[PBEsol ΔSCF on r2SCAN+rVV10 geometries] hydroxylated α-Al2O3(0001), with 15.3 bridging OH per nm², surface Al atom (bonded to 5 O; 1.4 Å below the adsorbate-free surface's top heavy atom) beside intact adsorbed WOCl4, coverage 0.73 per nm² (remark: its lab check passed, but had no case like this; a bond of the surface opens): core-level Al 2p3/2 binding-energy shift (relative to the substrate's own line) = 0.46 eV
[r2SCAN+rVV10] sphalerite-structure GaN:(Zn,Sn) with 12.5 at.% Zn and 12.5 at.% Sn relative to all cations, stress-free, one quasi-random Ga36Zn6Sn6N48 cell: volume per cation site = 23.63 Å³